First-principles data

| compound | symmetry | theory | remark | result |
|---|---|---|---|---|
| In2GaAl3P6 | P31m | r²SCAN | - | mean electronic relative permittivity 8.277; long-wavelength refractive index (mean over directions) 2.877 |
| tetragonal Ti₃CuRh₂ | P4/mmm, tetragonal | PBEsol+DMFT | - | largest lasting moment of a d shell in the paramagnet 0.219 μB; largest instantaneous moment of a d shell 1.643 μB; mass enhancement of the quasiparticles 1.209 |
| tetragonal Ca₂La₄Ge₂ON | I4/mmm, tetragonal | r²SCAN | without LO-TO splitting | top optical phonon 391 cm⁻¹ |
| cubic ordered RbTa₀.₇₅Nb₀.₂₅O₃ | Im-3m, cubic | r²SCAN+D3(BJ) | doubtful | hole mass (harmonic mean over directions) 1.444 m_e |